Calculated properties

- C7H8O2 [P21/c]: r²SCAN+rVV10 average net Bader charge per C atom 0.25 e, average net Bader charge per H atom 0.08 e, average net Bader charge per O atom -1.18 e
- La4SnAs2Se [P2/m]: r²SCAN+rVV10 average net Bader charge per La atom 1.60 e, average net Bader charge per Sn atom -1.61 e, average net Bader charge per As atom -1.71 e, average net Bader charge per Se atom -1.39 e
- Y4InAsTe2 [P2/m]: r²SCAN+rVV10 average net Bader charge per Y atom 1.69 e, average net Bader charge per In atom -1.92 e, average net Bader charge per As atom -1.94 e, average net Bader charge per Te atom -1.45 e
- Na2PbHf3O8 [R3m]: r²SCAN average net Bader charge per Na atom 0.89 e, average net Bader charge per Pb atom 1.35 e, average net Bader charge per Hf atom 2.67 e, average net Bader charge per O atom -1.39 e
- Mg5Al [P1]: r²SCAN average net Bader charge per Al atom -2.51 e
- NaFeI4 [I-4]: r²SCAN+U+rVV10 average net Bader charge per Na atom 0.86 e, average net Bader charge per Fe atom 1.15 e, average net Bader charge per I atom -0.50 e
- TiCo4In [F-43m]: r²SCAN average net Bader charge per Ti atom 1.38 e, average net Bader charge per Co atom -0.38 e, average net Bader charge per In atom 0.15 e
- Ta4W3Fe [Pmmm]: r²SCAN average net Bader charge per Ta atom 0.73 e, average net Bader charge per W atom -0.75 e, average net Bader charge per Fe atom -0.69 e
- Ca2MnPt7P3 [I-4m2]: r²SCAN average net Bader charge per Ca atom 1.44 e, average net Bader charge per Mn atom 1.12 e, average net Bader charge per Pt atom -0.53 e, average net Bader charge per P atom -0.09 e
- Ta2PtS5 [Cmcm]: r²SCAN+rVV10 average net Bader charge per Pt atom -0.28 e, average net Bader charge per Ta atom 2.08 e, average net Bader charge per S atom -0.78 e
- CaCe2I6 [C2/m]: r²SCAN+rVV10 average net Bader charge per Ca atom 1.51 e, average net Bader charge per Ce atom 1.40 e, average net Bader charge per I atom -0.72 e
- YGe [Cmcm]: r²SCAN average net Bader charge per Y atom 1.51 e, average net Bader charge per Ge atom -1.51 e
- C5H9NO2PbS [P21]: r²SCAN+rVV10 average net Bader charge per N atom -1.17 e, average net Bader charge per H atom 0.12 e, average net Bader charge per Pb atom 1.23 e, average net Bader charge per C atom 0.40 e, average net Bader charge per O atom -1.27 e, average net Bader charge per S atom -0.57 e
- K2NiNp3O12 [P-1]: r²SCAN+U average net Bader charge per K atom 0.92 e, average net Bader charge per Ni atom 1.44 e, average net Bader charge per Np atom 2.93 e, average net Bader charge per O atom -1.01 e
- Y2RuGeSi [C2/m]: r²SCAN average net Bader charge per Y atom 1.60 e, average net Bader charge per Ru atom -1.10 e, average net Bader charge per Ge atom -0.62 e, average net Bader charge per Si atom -1.48 e
- LaGe3N5 [P212121]: r²SCAN average net Bader charge per La atom 2.08 e, average net Bader charge per Ge atom 2.09 e, average net Bader charge per N atom -1.67 e